First-principles data

Sc-substituted m-phase HfO2 (P21/c) with a Sc cation fraction of 6.25% and a compensating O-vacancy fraction of 1.56%, clamped to the polar phase's (001) plane at -2% biaxial strain, in its own lowest orientation, one quasi-random Hf30Sc2O63 cell
functional: LDA
remark: not checked against measurements
average low-frequency dielectric constant at constant strain: 16.5
out-of-plane static permittivity at fixed strain, long axis along the film normal and twofold axis in plane: 14.4
mean optical dielectric constant: 4.99
lowest principal static dielectric constant at constant strain: 14.1
intermediate principal low-frequency dielectric constant at constant strain, ionic plus electronic: 17.3
highest principal static relative permittivity at constant strain: 18.2

CuAl2 in I4/mcm, free-standing 1.13 nm thick (110) film, 11 atomic layers, both faces Al-terminated and cut 0.77 Å above the next Cu layer, 300 K, current along [001]
functional: r2SCAN
remark: not checked against measurements
ballistic conductance per unit width G/W: 13.0 G₀/nm
specific ballistic conductance Gb/A: 0.890 ×10¹⁵ S/m²
ballistic conductance per unit area relative to bulk: 0.798
conductivity relative to bulk at the same constant relaxation time: 0.688

In-Ga-Zn oxide (amorphous, 1:1:4 metal atomic ratio), Ga atom (bonded to 4 O; 3.38 Å from the defect) at an O vacancy (charge 0; the missing O was bonded to 1 Ga and 2 Zn; nearest metals Ga at 1.5 Å, Zn at 1.7 Å, Zn at 1.7 Å, Zn at 3.4 Å and Zn at 3.4 Å)
functional: HSE06 on r2SCAN geometries
remark: such values missed their lab check; a learned potential made the glass; the sign means little, as η is near 1
nuclear quadrupole coupling constant C_Q of ⁷¹Ga: -8.5 MHz

gas-phase fragmentation of SiHClBrI⁺ to Cl⁺ and neutral SiHBrI
functional: ωB97M-V//ωB97X-D3(BJ)
remark: not checked against measurements
dissociation energy D_0: 7.87 eV

rutile germanium(IV) oxide, point defect Ru_i
functional: r2SCAN with HSE06 band edges + a polaron self-interaction correction
remark: a lower state may be missing; less sure for a partly filled d or f shell; the host's gap may be too narrow
(+2/+1) double donor level above the valence band: 3.43 eV
(+2/+1) double donor level below the conduction band: 0.32 eV

bcc Mo Σ3 (111)[1-10] symmetric tilt GB with Ti at the boundary, 1.45 solute atoms per nm²
functional: PBEsol
remark: the same calculation in r2SCAN missed its lab check; the solute's site lies off the boundary plane
solute segregation energy from its most stable site in bulk Mo to the most favourable segregation site (negative for exothermic segregation): 0.18 eV

*CH3C(CH)OH → *CH3C(C)OH + *H over Ir(111)
functional: optB88-vdW//rev-vdW-DF2
remark: the same calculation in rev-vdW-DF2 missed its lab check
activation energy from the adsorbed reactant: 0.14 eV

the reaction Ru(EtCp)(dmpd)(g) + 38 O3(g) → Ru(s) + 14 CO2(g) + 38 O2(g) + 10 H2O(g), dmpd: 2,4-dimethylpentadienyl
functional: RPBE//rev-vdW-DF2
remark: this method missed its lab check, putting depositions too far uphill
reaction energy (electronic): -133.83 eV
Gibbs reaction energy at 200 °C, all gases at 1 bar each: -149.18 eV
Gibbs reaction energy at 300 °C, all gases at 1 bar each: -152.51 eV
Gibbs reaction energy at 400 °C, all gases at 1 bar each: -155.76 eV

180° domain wall on (100) in ferroelectric orthorhombic Pca2_1 Hf0.5Zr0.5O2 with Zr substituted for Hf at the wall, with the tetragonal pattern kept and the polar layers in register, cations ordered in planes that alternate along c, charge 0, defect at (0, 0, 0) of the non-polar parent's cell, one defect per 51 Å² of wall
functional: PBEsol on r2SCAN+rVV10 geometries
remark: not checked against measurements; the fixed cell favours places midway through a step
defect binding energy at the domain wall, where positive values favour binding: 0.006 eV

NbRh in Pmma, (110) top surface, current in that plane and perpendicular to [001], single crystal with fully diffuse surfaces
functional: PBEsol + a Boltzmann size-effect model
remark: not checked against measurements; its bulk resistivity comes from a calculation that missed its lab check; the lattice has imaginary phonons at 295 K in one or more functionals
square-wire resistivity at 295 K and 5 nm linewidth: 71.4 uOhm cm
square-wire resistivity at 295 K and 10 nm linewidth: 59.5 uOhm cm
square-wire resistivity at 295 K and 20 nm linewidth: 53.7 uOhm cm

polar orthorhombic zirconium(IV) oxide, point defect Si_i, in the growth that favours it most, with chemical potentials relative to the elements of -0.07 eV for Si
functional: r2SCAN with HSE06 band edges
remark: a lower state may be missing; an unsure finite-size correction; not checked against measurements
formation energy at the VBM for charge state +4: -10.28 eV
defect formation energy E^f for a mid-gap Fermi level: 0.72 eV

gas-phase reaction vtms → Si(CH2)(CH3)(CHCH2) + CH4, vtms: vinyltrimethylsilane, SiC5H12
functional: rev-vdW-DF2//PBE0-D3(BJ)
remark: not checked against measurements
enthalpy of reaction at 298 K: 185.0 kJ mol⁻¹